Within PBEsol, a neutral Cu vacancy in LaCuO3 in R-3c (40-atom cell) is found to have a density of states within about 0.4 eV of the Fermi level of 0.238 states/eV per atom. A (110) film of V2Ga (about 11 Å thick) was studied in PBEsol, where its density of states within about 0.2 eV of the Fermi level equals 1.018 states/eV per atom, its spin polarisation near the Fermi level equals -11.59 % and its largest spin moment on one atom equals 0.967 μB. Within HSE06, the (11-20) facet of Sn$_2$Pd$_4$YMg in #166 (t$_{film}$ = 9.2 Å) is found to have a calculated band gap of 0.0 eV. The (11-20) surface of Y2SSeH2 in P-3m1 (3.8 Å film) was studied in HISS, where its electron affinity equals 3.9 eV. Within r2SCAN, the (100) facet of GaNbZr in #129 (t$_{film}$ = 7.6 Å) is found to have a surface energy of 2.2 J/m². NbHf$_3$C$_2$Si$_2$ in #156 was studied in r2SCAN, where its density of states within about 0.4 eV of the Fermi level equals 0.392 states/eV per atom. Within r2SCAN+SOC, Lu incorporated on the Rh sublattice (Lu$_\text{Rh}$) in RhTi$_2$ in #139 (on 1 of 9 sublattice sites) is found to have a substitution energy of 3.9 eV. The (001) facet of VGe in #198 (t$_{film}$ = 7.2 Å) was studied in r2SCAN, where its density of states within about 0.2 eV of the Fermi level equals 0.692 states/eV per atom. RhIrW$_2$ in #123 was studied in PBEsol (remark: without LO-TO splitting), where its highest zone-center phonon frequency equals 192 cm⁻¹. Within HSEsol, a neutral interstitial N atom (N$_\text{i}$) in W$_6$Ta$_5$Hf in #12 (24-atom supercell) is found to have a density of states within about 0.4 eV of the Fermi level of 0.587 states/eV per atom. Zn incorporated on the Ni sublattice (Zn$_\text{Ni}$) (next to 6 Co and 6 Ni) in Cu$_4$Ni$_3$Co$_3$ in #156 (doped with 16.7% zinc) was studied in BEEF-vdW, where its density of states within about 0.4 eV of the Fermi level equals 0.819 states/eV per atom, its spin polarisation near the Fermi level equals -47.05 %, its net spin moment of the cell equals 11.56 μB and its largest spin moment on one atom equals 1.734 μB. As substituting for Se (site 1 of 4) in Zn3SSe2 in Cm (1 in 12) was studied in r2SCAN, where its lattice constant a equals 14.67 Å, its lattice constant b equals 3.918 Å, its lattice constant c equals 9.402 Å, its mean distance from the doped site to its 4 nearest neighbours equals 2.391 Å and its change in volume per atom equals -0.145 %. A two-dimensional structure of V$_3$S$_2$ in #139 (layer count 1) was studied in r2SCAN+rVV10, where its cleavage energy equals 0.5 J/m². Within vdW-DF2, a neutral Al vacancy (V$_\text{Al}$) (12-fold site) in Al$_6$CoSi$_2$ in #157 (27-atom supercell) is found to have a density of states within about 0.4 eV of the Fermi level of 0.331 states/eV per atom. The (110) surface of VWGeSi3 in P4mm (6.8 Å film) was studied in HSE06, where its density of states within about 0.2 eV of the Fermi level equals 0.560 states/eV per atom. Within r2SCAN+D3(BJ), a neutral Al-on-W antisite in Nb6WAl in Pm-3 (32-atom cell) is found to have a density of states within about 0.4 eV of the Fermi level of 0.850 states/eV per atom. Within PBEsol+SOC, Cu incorporated on the Co sublattice (Cu$_\text{Co}$) (site 4 of 4) in Co$_8$MoNb$_3$ in #156 (doped with 12.5% copper) is found to have a density of states within about 0.4 eV of the Fermi level of 1.508 states/eV per atom, a net spin moment of the cell of 6.66 μB, a largest spin moment on one atom of 1.215 μB and a largest orbital moment on one atom, in size of 0.073 μB. Within PBEsol, Co3Cu3Ni2 in P2/m is found to have a density of 9.369 g/cm³, a mean distance to the nearest neighbour of 2.450 Å, a lattice constant a of 4.964 Å, a lattice constant b of 3.498 Å, a lattice constant c of 5.493 Å and a β of the conventional cell of 115.7 °. Within HSE06, the (100) facet of NiPdFe$_2$ in #139 (t$_{film}$ = 5.4 Å) (remark: doubtful: the cells may be in different spin or electronic states, so their differences needn't come from the stated change) is found to have a net magnetic moment of 1.9 μB per atom. Cr incorporated on the Al sublattice (Cr$_\text{Al}$) in AlZr$_3$C$_2$ MAX phase (on 1 of 6 sublattice sites) was studied in r2SCAN, where its density of states within about 0.4 eV of the Fermi level equals 0.326 states/eV per atom, its spin polarisation near the Fermi level equals -6.95 %, its net spin moment of the cell equals 4.746 μB and its largest spin moment on one atom equals 4.231 μB. Within HSE06, the (001) facet of lithium cadmium borate in #2 (t$_{film}$ = 5.5 Å) is found to have an electron affinity of 2.4 eV. A (010)-oriented film of magnesium telluride (roughly 14 Å in thickness, outermost Te sites occupied by S) was studied in r2SCAN, where its electron affinity equals 3.2 eV. Within HISS, the (110) facet of Au$_2$V$_3$ in #139 (t$_{film}$ = 4.3 Å) (remark: doubtful: it includes the strain energy of another functional's geometry) is found to have a surface energy of 1.6 J/m². Within HSE06, the (100) facet of Zn$_6$Ag$_3$Au$_2$ in #12 (t$_{film}$ = 12.5 Å) (remark: doubtful: the k-mesh, or the interpolation on it, may be too coarse) is found to have a work function of 4.4 eV. ZnInGeAs3 in Cm was studied in PBEsol, where its formation energy equals -0.1 eV per atom. Within r2SCAN, Mg incorporated on the Al sublattice (Mg$_\text{Al}$) in AlGa$_3$In$_2$Sb$_6$ in #6 (on 1 of 4 sublattice sites) is found to have a calculated gap between filled and empty levels of 0.000 eV. Within vdW-DF-cx, a (11-20)-oriented film of SnTi$_2$N (film thickness ~8 Å, plane indexed on the ordered lattice, Pb replacing the outermost Sn atoms) is found to have a work function of 3.3 eV. The (100) facet of Cu$_5$Au$_2$Pd$_4$ in #12 (t$_{film}$ = 6.4 Å) was studied in PBEsol, where its surface energy equals 1.8 J/m². Within r2SCAN+D3(BJ), Ti substituting for Sc (8-fold site) in Sc3Zn2Ga in P-3m1 (1 in 18) is found to have a density of states within about 0.4 eV of the Fermi level of 0.631 states/eV per atom. Zn incorporated on the Ga sublattice (Zn$_\text{Ga}$) in Ga$_2$Cu$_2$SeTe$_3$ in #5 (on 1 of 8 sublattice sites) was studied in HSE06, where its substitution energy equals 0.5 eV. Within LDA, the (10-10) facet of Ga$_3$Ni$_4$Mg in #166 (t$_{film}$ = 5.9 Å) is found to have a work function of 4.3 eV. A (10-10)-oriented film of Na$_3$Sr$_3$Sb$_2$Bi (film thickness ~14 Å, plane indexed on the ordered lattice, Eu replacing the outermost Sr atoms) was studied in HISS, where its net magnetic moment equals 0.8 μB per atom.